{"compound": "As1 Ga1 Ge1 Se1", "space_group": "No. 156", "method": "HSE06+D3(BJ)", "computed energy band gap [eV]": 1.2}
{"compound": "BaMgPdZn", "space_group": "Cm", "method": "HSE12s", "computed energy band gap [eV]": 0.0}
{"compound": "RhAgCu2", "space_group": "Pmm2", "method": "DFT (LDA)", "DOS near EF (about ±0.2 eV) [states/eV per atom]": 0.757, "avg. Fermi velocity vF [10⁵ m/s]": 3.486}
{"compound": "Ga1 Mn2 Si1", "space_group": "No. 65", "method": "r²SCAN-L", "net magnetic moment μ [μB per atom]": 1.0}
{"compound": "Ge1 Ni1 Ta1", "space_group": "No. 186", "method": "DFT-PBEsol", "formation energy from the elements [eV atom⁻¹]": -0.4}
{"compound": "ScPt2Ni", "space_group": "P4/mmm", "method": "DFT-PBEsol", "longitudinal wave velocity of the polycrystalline aggregate [km/s]": 4.883, "polycrystalline shear wave velocity [km/s]": 2.645, "Debye temperature ΘD from the average sound velocity [K]": 360.8}
{"compound": "C1 N1 Zr2", "space_group": "No. 156", "method": "PET-MAD-S 1.6 (machine-learned potential)", "formation energy from the elements [eV atom⁻¹]": -1.6}
{"compound": "C1 Hf2 N3 Nb2", "space_group": "No. 47", "method": "DFT-PBEsol", "DOS near EF (about ±0.2 eV) [states/eV per atom]": 0.366, "Hill-averaged shear modulus GH [GPa]": 179.3, "Young's modulus E in the Hill approximation [GPa]": 448.2, "Poisson's ratio from the Hill-averaged bulk and shear moduli": 0.250, "longitudinal wave velocity of the polycrystalline aggregate [km/s]": 6.938, "polycrystalline shear wave velocity [km/s]": 4.005}
{"compound": "Ag1 In4 Zn3 Zr4", "space_group": "No. 44", "method": "DFT-r2SCAN", "DOS near EF (about ±0.4 eV) [states/eV per atom]": 0.413, "ω_max(Γ) of the simulation cell [cm-1]": 219.5}
{"compound": "Cr2 Ni1 Pt5", "space_group": "No. 139", "method": "rev-vdW-DF2", "computed energy band gap [eV]": 0.0}
{"compound": "antiperovskite Sc3BPb", "method": "DFT-PBEsol", "formation energy from the elements [eV atom⁻¹]": -0.6}
{"compound": "L12 VPd3", "system": "+1.6% (111) biaxial strain", "method": "optB88-vdW", "remark": "not the ground state", "computed energy band gap [eV]": 0.0}
{"compound": "S5 Se1 Sn1 Ti2", "space_group": "No. 8", "method": "rVV10", "formation energy from the elements [eV atom⁻¹]": -1.0}
{"compound": "Pt2 Rh1 Zn1", "space_group": "No. 65", "method": "PBEsol+DMFT", "computed energy band gap [eV]": 0.0}
{"compound": "C1 Cu1 Nb2 S2", "space_group": "No. 156", "method": "r²SCAN+SOC", "average volume per atom [Å^3/atom]": 15}
{"compound": "Ga1 Ir2 Mn1", "space_group": "No. 123", "method": "DFT-HSE06", "net magnetic moment μ [μB per atom]": 1.1}
{"compound": "Ti2VC2", "space_group": "R-3m", "method": "PET-OMat-S (machine-learned potential)", "lowest optical-branch frequency at the BZ center (negative for an imaginary mode) [cm-1]": 183.7}
{"compound": "Al2 Ga4 P5 Sb1", "space_group": "No. 156", "method": "HLE17", "remark": "doubtful: the gap is so narrow that the bands may be inverted", "effective mass of electrons [m_e]": 0.22}
{"compound": "Co2Pt", "space_group": "P-3m1", "method": "r²SCAN+rVV10", "average volume per atom [Å^3/atom]": 12}
{"compound": "Cs1 K1 Te1", "space_group": "No. 216", "method": "DFT-r2SCAN", "formation energy from the elements [eV atom⁻¹]": -1.2}
{"compound": "MoAu8", "space_group": "I4/mmm", "method": "EAM (force field)", "average volume per atom [Å^3/atom]": 17}
{"compound": "Al1 Hf1 Se1", "space_group": "No. 129", "method": "DFT-r2SCAN", "DOS near EF (about ±0.2 eV) [states/eV per atom]": 0.392}
{"compound": "TeSe2", "space_group": "C2/m", "system": "+2% uniaxial strain along [001]", "method": "optB88-vdW", "E(ε) − E(0) [meV/atom]": 1.587, "uniaxial normal stress (compression negative) [GPa]": 0.918}
{"compound": "ordered Ba0.25Sr0.75S", "space_group": "No. 65", "method": "DFT-HSE06", "computed Eg (direct) [eV]": 3.325, "hole conductivity effective mass (directional harmonic mean) [m_e]": 0.548, "Hill-averaged shear modulus GH [GPa]": 31.57, "Young's modulus E in the Hill approximation [GPa]": 78.06, "Poisson's ratio from the Hill-averaged bulk and shear moduli": 0.236, "longitudinal wave velocity of the polycrystalline aggregate [km/s]": 4.903}
{"compound": "Ti4CN3", "space_group": "Cmmm", "method": "TPSS", "DOS near EF (about ±0.2 eV) [states/eV per atom]": 0.364}
{"compound": "LaNiAs", "space_group": "P63/mmc", "method": "TM", "average volume per atom [Å^3/atom]": 20}
{"compound": "Al2 Ga1 In1 P2 Sb2", "space_group": "No. 3", "system": "-1.2% (001) biaxial strain", "method": "DFT-HSE06", "longest center-to-vertex distance in the In coordination polyhedron [Å]": 2.730, "εzz (z normal to the (001) plane) [%]": 1.125}
{"compound": "Mn5 Mo1", "space_group": "No. 12", "method": "DFT-PBEsol", "density [g cm⁻³]": 8.954, "mean nearest-neighbour (NN) spacing [Å]": 2.417, "lattice parameter a [Å]": 8.681, "length of lattice vector b [Å]": 3.026, "c [Å]": 5.501, "∠(a, c) of the conventional cell [°]": 107.9}
{"compound": "As2 Ba1 Ni2", "space_group": "No. 164", "method": "PBEsol+DMFT", "highest long-lived on-site d-electron moment in the paramagnetic (PM) phase [Bohr magnetons]": 0.063, "maximum short-time (τ = 0) d-shell moment [Bohr magnetons]": 1.028, "quasiparticle mass renormalisation": 1.250}
{"compound": "calcium metaantimonate (CaSb2O6)", "space_group": "No. 12", "method": "DFT-HSE06", "computed energy band gap [eV]": 3.6, "experimental value": "CaSb2O6 (layered structure, P-31m): band gap = 3.6 eV"}
{"compound": "ZrTa2C3", "space_group": "Immm", "method": "TM", "DOS near EF (about ±0.2 eV) [states/eV per atom]": 0.287}
{"compound": "stannous oxide (SnO)", "space_group": "No. 31", "system": "+2.4% shear, axes [100] and [001]", "method": "rev-vdW-DF2", "remark": "doubtful: it relaxed to a cell whose proportions differ from the given one's by over 8%; without LO-TO splitting", "maximum zone-center phonon frequency (no LO-TO splitting) [cm-1]": 440}